First-principles data

compound & space group & system & method & remark & result \\
\hline
MoFe4Au & F-43m, #216 & (001) in-plane biaxial strain of -1% & DFT (PBEsol) & doubtful & density 11.81 g/cm³; mean nearest-neighbour distance 2.458 Å; minimum distance from Au to its nearest neighbors 2.734 Å; longest Au–X distance (X = first-shell neighbor) 2.868 Å; lattice strain Δd/d_0 of the (001) planes 0.950 % \\
MnFe5Ni & R3m, #160 & - & MACE-MPA-0 (machine-learned potential) & - & lowest Γ-point phonon frequency excluding acoustic modes (imaginary reported as negative) 44.13 cm^-1 \\
2H-YCuO2 & P63/mmc & -1.5% biaxial strain in the (0001) plane & G0W0+BSE & - & E_B of the lowest-lying direct exciton 0.821 eV; 589 nm reflectivity 18.56 %; real refractive index (589 nm) 2.514 \\
Rb2CaMgSb2 & P-4m2, #115 & uniaxial strain ε = +0.5% along [001] & HSE06 hybrid DFT & - & unit cell dimension a 5.112 Å; cell parameter along the c axis 8.640 Å; density 3.522 g/cm³; mean nearest-neighbour distance 3.332 Å; minimum distance from Mg to its nearest neighbors 3.065 Å; longest Mg–X distance (X = first-shell neighbor) 3.065 Å \\
Gd2Ni8AlGe & Immm, #71 & - & HSE06 hybrid DFT & doubtful: it includes the strain energy of another functional's geometry & ΔE_f -0.45 eV/atom \\
DyCuPb & P63mc, #186 & - & HSE06 hybrid DFT & - & net magnetic moment μ 1.68 Bohr magnetons per atom \\
TaSn3S8 & P-3m1, #164 & - & r2SCAN+D3(BJ) & - & atomic volume 22.0 Å³/atom \\
SnZrBr6 & C2/m, #12 & - & rev-vdW-DF2 & - & B_0 18 GPa \\
ordered K0.4Li0.6Br & C2/m, #12 & - & DD-r2SCANH & - & calculated band gap E_g 7.41 eV \\
Mn2Fe2Co3 & Cm & - & HSE06 hybrid DFT & - & density of electronic states g(E) within roughly 0.2 eV on either side of the Fermi level 0.252 states/eV per atom; spin polarization near E_F -10.87 %; maximum local spin moment 3.571 μB \\
MgAs4Se8 & C2/m, #12 & - & rev-vdW-DF2 & doubtful: the cells may differ in a second way, such as a distortion that only some of them made, so their differences needn't come from the stated change & density of electronic states g(E) within roughly 0.4 eV on either side of the Fermi level 0.366 states/eV per atom \\
Zr2PbB & R-3m, #166 & - & PBEsol+SOC & - & density of electronic states g(E) within roughly 0.2 eV on either side of the Fermi level 0.324 states/eV per atom; mean Fermi speed 5.589 10⁵ m/s \\